DFT results

Formula; Space group; Case; Method; Result
MgCrPBr; Pmm2; shear strain of +4.5% between the [010] and [001] directions; revPBE; "mean density of states in a window of roughly ±0.2 eV centred on EF 0.405 states/eV per atom; average electron speed at the Fermi level 2.741 10⁵ m/s; spin polarisation of the electronic states near the Fermi level 100 %; highest spin moment of any atom 3.334 μB"
TiIrCo2; P4/mmm; (110) in-plane biaxial strain of +0.5%; rSCAN; "mean density of states in a window of roughly ±0.2 eV centred on EF 0.975 states/eV per atom; average electron speed at the Fermi level 3.171 10⁵ m/s"